Calculated properties

TM gives ScAg2Ga (P4/mmm) a computed band gap of 0.00 eV.
HSE06 predicts that K2AuAs (#63) has a computed band gap of 1.54 eV.
HSE12s predicts that CaSc2Ni3 (#123) has a computed band gap of 0.00 eV.
r2SCAN+rVV10 gives NiMoO3 (R-3) (+2% biaxial strain in the (0001) plane) a computed band gap of 0.00 eV.